First-principles data

beta-Si<sub>3</sub>N<sub>4</sub>, Al-for-Si substitution, neutral, 1 unpaired electron | DFT (r2SCAN) (remark: sensitive to a small gap between the defect's levels) | spring constant along the Al–N axis for each of the 3 nearest N atoms: 14.0 eV/Å² | Al–N stretching force constant for the 4th nearest N atom: 11.1 eV/Å²